Computed values

La2ScAlS6 (space group P21/c), (10-1) surface, ending in S over S and S, from the bulk band edges by HSE06 hybrid DFT -> electron affinity 3.48 eV
Ba2LaInTe5 (space group Cmc21), (100) surface, ending in Ba2LaInTe5 over Ba2LaInTe5, from the bulk band edges by r²SCAN+rVV10 -> electron affinity 3.81 eV
(0001)-oriented BiTiSbO6 surface (space group P-31c, #163), outermost layer a half-occupied layer of Bi, subsurface 3 O, from the bulk band edges by r2SCAN meta-GGA -> electron affinity 3.12 eV
In3AlN4 (space group Cm), (010) surface, ending in In3AlN4 over In3AlN4, from the bulk band edges by HSE06 hybrid DFT -> electron affinity 4.35 eV
(0001)-oriented As2Te2S surface (space group R-3m, #166), outermost layer Te, subsurface As, from the bulk band edges by r²SCAN+rVV10 -> electron affinity 4.11 eV
Bi3SbTe6 (space group P21/m), (001) surface, ending in Te over Bi and Te, from the bulk band edges by r²SCAN+rVV10 -> electron affinity 4.18 eV
(001)-oriented Ba2Ag2CoO2Se2 surface (space group I4/mmm, #139), outermost layer a half-occupied layer of Se, subsurface Ba, from the bulk band edges by HSE06 hybrid DFT -> electron affinity 3.31 eV
(100)-oriented Bi6MgNb3O18 surface (space group P1, #1), outermost layer O, subsurface Bi, O and NbO2, from the bulk band edges by r2SCAN meta-GGA -> electron affinity 6.19 eV
(0001)-oriented 6H-perovskite Ba3CaRu2O9 surface, outermost layer a half-occupied layer of Ca, subsurface 3 O, from the bulk band edges by r2SCAN meta-GGA -> electron affinity 1.66 eV
(11-1)-oriented Ca3Co2O6 surface (space group C2/c, #15), outermost layer 2 Ca, subsurface 2 O, from the bulk band edges by r²SCAN+U -> electron affinity 2.26 eV
orthorhombic Ag2SO4 (space group Fddd), (010) surface, ending in 2 O over Ag, from the bulk band edges by r2SCAN meta-GGA -> electron affinity 4.68 eV
(13-40)-oriented Tl3AsO4 surface (space group P6_3, #173), outermost layer a half-occupied layer of Tl2O2, subsurface 2 Tl, AsO3, a half-occupied layer of Tl2O2 and 2 Tl, from the bulk band edges by HSE06 hybrid DFT -> electron affinity 2.44 eV
CdGaSbS (space group R3m), (01-18) surface, ending in CdS over GaSb, from the bulk band edges by r²SCAN+rVV10 -> electron affinity 4.48 eV
(10-2)-oriented SrSnSiO5 surface (space group C2/c, #15), outermost layer 2 O, subsurface SrSnSiO, from the bulk band edges by r2SCAN meta-GGA -> electron affinity 2.89 eV
(010)-oriented AsOF surface (space group Cc, #9), outermost layer AsF, subsurface O, from the bulk band edges by HSE06 hybrid DFT -> electron affinity 1.75 eV
ZnSc2S4 (space group Fd-3m), (100) surface, ending in half a plane of Zn over Sc2S4, from the bulk band edges by r2SCAN meta-GGA -> electron affinity 5.23 eV
Ba2CaF6 (space group Immm), (001) surface, ending in half a plane of CaF2 over 2 F, from the bulk band edges by HSE06 hybrid DFT -> electron affinity -0.15 eV
(010)-oriented Cu2GeTeS2 surface (space group Imm2, #44), outermost layer Cu, subsurface S, from the bulk band edges by HSE06 hybrid DFT -> electron affinity 4.08 eV
Sr3ZnPtO6 (space group R-3c), (01-12) surface, ending in O over SrZn, from the bulk band edges by HSE06 hybrid DFT -> electron affinity 1.29 eV
(110)-oriented SrAu2O4 surface (space group I4_1/a, #88), outermost layer a half-occupied layer of Au, subsurface O, from the bulk band edges by r2SCAN meta-GGA -> electron affinity 4.53 eV
(010)-oriented Cs3SbS4·H2O surface (space group P2_1/c, #14), outermost layer a half-occupied layer of S, subsurface Cs, Cs, H, Cs, HO, 3 S, Sb, Sb, 3 S, HO, Cs, H, Cs, Cs and 2 S, from the bulk band edges by HSE06 hybrid DFT -> electron affinity 2.26 eV
(0001)-oriented Cu3VTeS3 surface (space group R3m, #160), outermost layer V, subsurface Te, from the bulk band edges by r2SCAN meta-GGA -> electron affinity 3.32 eV
(10-11)-oriented NaInS2 surface (space group R-3m, #166), outermost layer a half-occupied layer of Na, subsurface S, from the bulk band edges by HSE06 hybrid DFT -> electron affinity 2.93 eV
YWN3 (space group P21/m), (001) surface, ending in N over W, from the bulk band edges by r2SCAN meta-GGA -> electron affinity 4.40 eV
(011)-oriented SrMn(SeO3)2 surface (space group P2_1/c, #14), outermost layer O, subsurface Mn, from the bulk band edges by HSE06 hybrid DFT -> electron affinity 1.50 eV
(11-20)-oriented phase II CsNO3 surface, outermost layer O, subsurface a half-occupied layer of O, Cs2N2O2 (out of Cs3N3O2), 2 O (out of 3 O) and O, from the bulk band edges by r2SCAN meta-GGA -> electron affinity 2.16 eV
(110)-oriented MnSnGeO6 surface (space group P4_2nm, #102), outermost layer 2 O, subsurface O, from the bulk band edges by HSE06 hybrid DFT -> electron affinity 5.76 eV
(0001)-oriented Mo2Se3S surface (space group P-6m2, #187), outermost layer Se, subsurface Mo, Se, Se, Mo, Se and Se, from the bulk band edges by r²SCAN+rVV10 -> electron affinity 4.82 eV
(100)-oriented Ba2TaO3N surface (space group Cmcm, #63), outermost layer BaO, subsurface TaON, from the bulk band edges by r2SCAN meta-GGA -> electron affinity 0.90 eV
(110)-oriented Sr2TiMoO6 surface (space group C2/m, #12), outermost layer Ti, subsurface O, from the bulk band edges by r²SCAN+U -> electron affinity 3.91 eV
(110)-oriented In3AlSb4 surface (space group I-42m, #121), outermost layer InAlSb2, subsurface Sb, from the bulk band edges by HSE06 hybrid DFT -> electron affinity 4.12 eV
Bi2Ti4O11 (space group C2/c), (100) surface, ending in half a plane of BiO over half a plane of O, half a plane of O, half a plane of BiO and Ti, from the bulk band edges by r2SCAN meta-GGA -> electron affinity 3.84 eV